First-principles data

At the ωB97X-D3(BJ) level, the post-reactive complex for TaF5 + AlH3 → TaHF4 + AlH2F (ligand exchange, gas phase) (total electron spin 0) shows an Al-F bond distance (bond that forms during the reaction) of 1.82 Å and an aluminum-fluorine bond order from Mayer analysis for the bond that the reaction forms of 0.59.
At the ωB97M-V/SMD//B3LYP-D4 with no outer waters level, the aqueous conversion of [In(C3H5O3)(H2O)4]²⁺ (octahedral, singlet, ligand bound by 1 alcohol OH and 1 carboxyl O, protonated at coordinated alcohol O) to [In(C3H5O3)(H2O)5]²⁺ (pentagonal bipyramidal, singlet, ligand bound by 2 carboxyl O, protonated at alcohol O) (balanced by liquid water; ligand, in any protonation state: L-lactate) (remark: not checked against measurements) shows a standard Gibbs energy change at 25 °C of -1.9 kJ/mol.
According to rev-vdW-DF2, the band of the Si-Se stretch of SeH bonded to Si (mixed with the motion of the slab's own bonds; one mode per cell) at the reacting site after the step H2Se(g) → SeH* + H* (at the two atoms of one dimer (bare Si and bare Si)) on otherwise Cl-covered Si(001)-2×1 (2.4 nm² cell) (remark: not checked against measurements; the product may have lower forms) has an infrared intensity per cell for polarization perpendicular to the surface of 4.7 km/mol.
At the optB88-vdW on rev-vdW-DF2 geometries level, an ordered monolayer of the amine C4H11N (R-NH2 → RNH2*, R = butyl) on clean Cu2O(111) (1-molecule cell, 3.23 molecules/nm²) (remark: this kind of calculation missed its lab check; such changes were mostly too negative; a non-stoichiometric surface may be more stable; includes a rearrangement of the surface) shows a vacuum level shift ΔE_vac on coating, excluding band bending of -2.48 eV.
At the DFT-PBEsol level, the perovskite modification of SrTiO3 ((001) film pseudomorphic on LaNiO3, I4cm phase, pseudocubic notation with a ≤ b) (remark: not checked against measurements; the cell is polar, so this may be a frozen ferroelectric's response; omits the quantum motion that keeps real SrTiO3 non-polar) shows an ionic polarization calculated from formal charges of 18.5 μC/cm2.
According to r²SCAN+rVV10, the reaction Ru* + 2 HCl(g) + PMe3(g) → RuCl2(PMe3)(g) + H2(g) at the added Ru atom (originally bonded to 3 Ru) on Ru(0001) with a single adatom (1.57 nm^2 surface supercell) (remark: not checked against measurements; another spin state is close in energy) has a total reaction energy per atom removed of -0.91 eV.
According to r²SCAN+rVV10, the reaction Si-CH3 + H2 → Si-H + CH4 of one molecule with one Si-CH3 bond in hydrogenated amorphous silicon carbonitride (SiCN:H) with 39% H (modelled as Si36N22C28H54) (at one 1.87 Å bond picked as typical, with the attacked Si bonded to 2 N and 2 C, and the leaving C to 3 H and 1 Si at angles of 107°, 111° and 115° to the bond) (remark: barely checked against measurements; the glass is a bond-switching model; other bonds change too; probably about 0.2 eV too low, to judge by coupled cluster on molecules) has an energy of the transition state with respect to the separated reactants (free molecule and glass) of 2.81 eV and a barrier height from the molecule's lowest-energy configuration adjacent to the bond of 2.90 eV.
At the RPA@PBEsol//r²SCAN+rVV10 level, SiMe3Cl adsorbed on amorphous SiO2 with 4.1 OH per nm² (molecular adsorption, coverage 0.69 nm⁻²) (remark: not checked against measurements; one small patch, and a learned potential made the glass; the surface is metastable, as it has a lower form) shows a ΔE_ads (negative means binding) of -0.61 eV.
According to rev-vdW-DF2//r²SCAN+rVV10, the reaction [C4H9S]* + Hf(OtBu)4 → OtBu* + [C4H9S]Hf(OtBu)3* (Hf(OtBu)4 = tetrakis(tert-butoxo)hafnium) at a full inhibitor layer of butanethiol (bound by BuSH → C4H9S* + ½ H2; 6.1 per nm²) on bare Cu(111) (1.48 nm² cell) (remark: not checked against measurements; a higher saddle may lie on the way; a surface atom is drawn up, over an unknown barrier; an inhibitor lifts off the surface, over an unknown barrier; an unconfirmed saddle) has a ΔETS (vs. separated reactants) of 2.20 eV and an activation energy Ea referenced to the adsorbed state of 2.71 eV.
At the B3LYP-D4/C-PCM level, the first transition state in the aqueous oxidation of the Si-Si bond of SiH2(OH)-Si(SiH3)(GeH3)2 (a cluster model of SiGe) by peracetic acid (3 further explicit waters, etchant at 1 mol/L, multistep oxidation; at this point: Si-O forms and H transfer) shows a Si–Si_LG distance (LG: leaving group) of 2.369 Å, an absolute value of the imaginary frequency of 167 cm^-1, a length of the partially formed Si-O bond of 1.930 Å and an entering group–reaction centre–leaving group angle of 93 °.
At the DFT (r2SCAN) level, an O atom (bonded to 1 In and 3 Zn; 2.76 Å from the defect) at interstitial H (charge -1; as H on metal; nearest metals Zn at 1.6 Å, Zn at 1.8 Å, In at 2.2 Å, Zn at 2.6 Å and Zn at 3.4 Å) in amorphous In-Zn oxide (In:Zn = 1:3) (remark: such values missed their lab check; a learned potential made the glass; usually not the lowest form at this charge; includes a lasting rearrangement of the glass) shows a C_Q(¹⁷O) of 1.37 MHz and a η (EFG) of 0.53.
At the DFT (LDA) level, Zr-substituted perovskite BaTiO3 (2 Zr on Ti sites per 8 formula units) (disorder modeled by one quasirandom supercell at zero stress) (remark: not checked against measurements) shows an energy with respect to 0.75 BaTiO3 + 0.25 BaZrO3 in their perovskite phases of 34.0 meV per formula unit.
At the r²SCAN ΔSCF on r²SCAN+rVV10 geometries level, a surface Co atom (bonded to 9 Co, and to In of the adsorbate; level with the adsorbate-free surface's top heavy atom; one of 3 alike) beside reacted InMe3 (split into CH3In (on Co) and 2 × CH3 (on Co)) on clean Co(0001) surface (1.19 nm⁻² coverage) (remark: its lab check passed, but had no case like this; other products may be lower; about the mean of a spin-split line) shows a Co 2p3/2 binding energy shift relative to the substrate peak of -0.09 eV, an initial-state part of BE(Co 2p3/2) − BE(substrate Co 2p3/2) of -0.12 eV and a final-state component of the Co 2p3/2 CLS (referenced to the substrate line) of 0.03 eV.
At the RPBE on rescaled rev-vdW-DF2 geometries level, substitutional H at a top-layer Al site of the Al/Ir-terminated IrAl(110) surface (H sits at the side of the vacancy, whose formation is included) (remark: the same calculation in rev-vdW-DF2 missed its lab check on pure metals) shows a substitution energy (H taken from gaseous ½ H2, Al returned to solid Al) of 2.66 eV and a segregation energy E_seg with respect to the same type of site at a depth of 4.4 Å (negative if this site is favoured) of -0.13 eV.
According to LAK with a full core hole on r²SCAN geometries, an O atom (neighbours Zn at 1.95 Å (which has 4 O), Ga at 1.97 Å (4 O), Zn at 2.02 Å (4 O), Zn at 2.18 Å (5 O)) in InGaZnO4 quenched into the amorphous state at 3 K ps⁻¹ (quenched structure 2, no defects, broadening of 1 eV, energy axis shifted so the ZnO peak matches experiment) (remark: such values missed their lab check; a learned potential made the glass) has an onset energy of the oxygen K-edge NEXAFS spectrum at the 0.25 Mb level of 532.05 eV, an E_centroid (O K-edge XAS, 528–548 eV) of 538.22 eV, a position of the 1st of 3 absorption peaks at the O K edge of 534.8 eV, an O K-edge absorption peak energy (2nd of 3 peaks) of 537.7 eV and an E_peak (O K-edge absorption, peak 3 of 3) of 545.3 eV.
According to RPBE//r²SCAN+rVV10, the etch step (*N)2SiF2 + HF(g) + NH3(g) → (*N)SiF3 + *NH + NH3(g) (HF breaking the Si-N back bond, with NH3 as the proton's relay; once the site has reacted with 1 HF; the site also has a dative bond to *NH2) on β-Si3N4(0001) (OH: 6.0 nm⁻², NH: 6.0 nm⁻²) (supercell cross-section 1.50 nm²) (remark: r2SCAN+rVV10 missed its lab check on barriers; a higher saddle may lie on the way; a lower adsorbed state, with the proton already passed, may exist; a lower path may exist; a proton is already shared or passed in the adsorbed state; the saddle covers only a later part of the step; the surface is metastable, as it has a lower form) has a forward barrier from the adsorbed state of 2.00 eV.
At the PBEsol on rescaled r²SCAN geometries (VASP) level, Ag substituting for Au at the (111) coherent twin boundary in Au in Fm-3m (relative to the bulk site) (remark: not checked against measurements) shows a site energy ΔE in a hexagonal (ABA) stacking environment, 0.0 Å from the central plane of the planar defect of 0.002 eV and an E_site at d = 2.4 Å from the fault center (cubic layer) of 0.000 eV.
According to transition-state theory on optB88-vdW//r²SCAN+rVV10, the reaction Mo(CO)6 → Mo(CO)5* + CO at a full inhibitor layer of butylphosphonic acid (bound by BuPO3H2 + OH* → PC4H10O3* + H2O; 5.4 per nm²), less one molecule per cell, on amorphous Al2O3 with 7.2×10¹⁴ OH/cm² (1.11 nm² supercell, gas pressure 10 Pa) (remark: not checked against measurements; from a constrained structure, not a true saddle; one patch of a glass that a learned potential made; the final products' energy is unknown; the reference layer relaxed to a lower form; the slab has a lower form; with estimated vibrations) has a log10(net TOF / s⁻¹) at 150 °C, without competing reactions of -53.1, a log10(net TOF / s⁻¹) at 250 °C, without competing reactions of -43.0 and a log10(net TOF / s⁻¹) at 350 °C, without competing reactions of -36.1.
According to r²SCAN with a full core hole, an O atom (neighbours Ga at 1.86 Å (which has 4 O), In at 2.09 Å (6 O), In at 2.15 Å (6 O); 3.41 Å from the defect) at an O vacancy (charge +2; the missing O was bonded to 3 In and 1 Ga; nearest metals In at 2.4 Å, In at 2.4 Å, In at 2.7 Å, Ga at 3.0 Å and Ga at 3.5 Å) in amorphous In-Ga oxide (In:Ga = 3:1) (remark: such values missed their lab check; a learned potential made the glass; includes a lasting rearrangement of the glass) has an O K-edge XANES onset shift (same atom, with defect minus without) of -0.35 eV and a ΔE_centroid (O K-edge XAS, relative to the same atom without the defect) of 0.24 eV.
According to HSE06-D3(BJ)//r²SCAN+rVV10, the reaction RuO4 → RuO4 (which only trades O with the surface, and is left with no bond to it) on amorphous WO3 with 4.1 OH per nm² (a model of tungsten's native oxide) (1.46 nm² cell) (remark: r2SCAN+rVV10 missed its lab check on barriers; one patch of a glass that a learned potential made; the saddle covers only part of the step; the saddle may be that of another motion) has an activation energy Ea referenced to the adsorbed state of 1.26 eV and a ΔETS (vs. separated reactants) of 0.68 eV.
At the hybrid DFT (HSE06) level, Zn-site C in sphalerite ZnTe (chemical potentials referenced to the elemental phases) (remark: not checked against measurements) shows a formation energy at the VBM for charge state -3 of 11.38 eV.
At the transition-state theory on HSE06-D3(BJ)//r²SCAN+rVV10 level, Mo(CO)6 adsorbed on OH-passivated 4H-SiC(0001) (one Si–OH bond per topmost Si) (0.98 nm² supercell, gas pressure 10 Pa) (remark: not checked against measurements; on the hexagonally stacked one of this polytype's two terraces) shows a log₁₀ of the equilibrium fractional surface coverage of the undissociated molecule at 250 °C, reactions excluded of -9.3.
According to harmonic transition-state theory on RPBE//rev-vdW-DF2, the reaction dmap* → CH3N(CH3)CH2C(CH3)O* + H* on Ni/Si-terminated NiSi(111) (dmap: 1-dimethylamino-2-propoxide) has a log10 kf(200 °C) in s⁻¹ of -3.0, a log10 kf(300 °C) in s⁻¹ of -0.3, a log10 kf(400 °C) in s⁻¹ of 1.7 and a 300 °C reverse rate constant per site at unit coverages, log10(k/s⁻¹) of -1.2.
At the r²SCAN+rVV10 level, one Cl2 molecule in carbon-doped oxide (SiCOH) with two CH3 for every three Si (amorphous Si27C18O45H54 model) (single-cell bottleneck, center-to-nearest-atom distance 1.81 Å in the pristine glass, closest approach 2.61 Å between Cl and H) (remark: not checked against measurements; the glass is a bond-switching model; for the intact gas, which may also react with the glass; a lower path may be missing; the top is approximate, as no saddle converged) shows a permeation activation energy EP (maximum along the most favorable pathway through the glass, measured from the free gas) of 0.65 eV, a migration barrier from the lowest-energy site to the highest saddle point on the most favorable path through the glass of 0.98 eV and a ΔE_ZPE for the barrier to permeation of 0.03 eV.